Crystal & Space group & System & Functional & Remark & Result \\
\hline
HfO$_{2}$ & #29 & silicon atom occupying a hafnium lattice site neighboring a nitrogen atom occupying an oxygen lattice site, charge 0, spin 1/2, on the O site with 3 Hf at a mean 2.10 Å, about C1 symmetry, nucleus: Hf with 6 O at 2.10 to 2.22 Å and 1 N at 2.24 Å, 2.24 Å from the atom with the most spin & HSE06 hybrid DFT & this charge is never the stable one; the electron may be partly the host's own & Voronoi atomic spin population ρ -0.003 electrons; PAW-sphere s spin population of the atom -0.001 electrons; p-projected spin magnetization within the atom's PAW sphere -0.001 electrons; d-orbital spin population in the atom's PAW sphere -0.005 electrons \\
α-cristobalite SiO2(101) with 2.4 OSiMe3 and 2.4 OH per nm² & - & band of the O-H stretch of weakly hydrogen-bonded OH bonded to Si (one mode per cell) at the reacting site after the step O-H* + HfCl4 → O-HfCl3* + HCl, 1.6 nm² cell & DFT (PBEsol) & not checked against measurements; one of several forms of this termination; the product may have lower forms & surface-normal component of the infrared intensity per cell 19 km/mol \\
amorphous In-Ga-Zn-O (In:Ga:Zn = 2:1:3) & - & O atom (neighbours Zn at 1.83 Å (which has 3 O), Zn at 1.96 Å (4 O), Zn at 2.02 Å (4 O), In at 2.40 Å (6 O); 2.82 Å from the defect) at an O vacancy (charge +2; the missing O was bonded to 1 Ga and 3 Zn; nearest metals Zn at 2.2 Å, Ga at 2.2 Å, Zn at 2.2 Å, Zn at 2.6 Å and Ga at 3.2 Å) & LAK on r²SCAN geometries & such values missed their lab check; a learned potential made the glass; includes a lasting rearrangement of the glass & ¹⁷O NMR quadrupolar coupling parameter C_Q 1.67 MHz; η (EFG) 0.19 \\
reaction Al(EtCp)(CH3)2* → Al(EtCp)(CH3)* + CH3* on Al/Ru-terminated RuAl(110) & - & - & harmonic transition-state theory on RPBE//rev-vdW-DF2 & - & log10 of the reactive uptake coefficient per gas-surface collision at T = 300 °C -1.8 \\
substitutional nitrogen (N_O) with additional hydrogen near the a-SiO$_{2}$/a-InGaZnO$_{4}$ heterointerface & - & a-InGaZnO$_{4}$ side of interface 1, d = 6.5 Å & HSE06 hybrid DFT & one site in one model; includes a wider rearrangement of the stack; its depth differs with its charge; not checked against measurements & E$_{b}$(H) at constant q = +1 (vs. free H atom, E$_{b}$ > 0 means bound) 3.32 eV \\
the reaction Co(tmeda)Cl2(g) + 5/3 Al(CH3)3(g) → CoAl(s) + 2/3 AlCl3(g) + 9/2 C2H4(g) + 2 HCN(g) + 11/2 H2(g) & - & tmeda: tetramethylethylenediamine & ωB97M(2) with measured sublimation enthalpies and rev-vdW-DF2's formation energy of the solid & the same calculation in ωB97M-V missed its lab check & reaction enthalpy ΔH at T = 298 K 5.09 eV \\
ordered Hf$_{0.5}$Zr$_{0.5}$O$_{2}$ & #7 & magnesium atom occupying a hafnium lattice site neighboring a lanthanum atom occupying a hafnium lattice site, polar orthorhombic phase, alternating Hf/Zr (001) layers, charge state -1 & r2SCAN meta-GGA & such values missed their lab check & initial-state chemical shift of the oxygen 1s binding energy for one atom 1.6 Å from the centre of the defect, referenced to the perfect lattice 2.11 eV; initial-state chemical shift of the oxygen 1s binding energy for one atom 2.2 Å from the centre of the defect, referenced to the perfect lattice -0.36 eV; initial-state O 1s ΔBE referenced to the defect-free host (1 atom, distance to defect center 2.5 Å, algebraic minimum over 2 nonequivalent sites at that distance) -0.49 eV; O 1s BE(defective) − BE(pristine), initial state only, single atom, higher-valued of 2 kinds of site at 2.5 Å from the defect centre -0.39 eV; initial-state chemical shift of the oxygen 1s binding energy for one atom 2.6 Å from the centre of the defect, referenced to the perfect lattice -0.59 eV; initial-state chemical shift of the oxygen 1s binding energy for one atom 2.7 Å from the centre of the defect, referenced to the perfect lattice -0.55 eV \\
cubic Y2O3 & Ia-3 & Sb on Y's site, on the Y site with 6 O neighbours at a mean 2.28 Å, net spin 1 μB at charge +1 and 0 μB at charge 0 & DD-r²SCAN & one charge is never the lowest (negative U); such values missed their lab check & photoluminescence linewidth at 0 K for recombination of a conduction-band electron with the defect in charge state +1 0.60 eV \\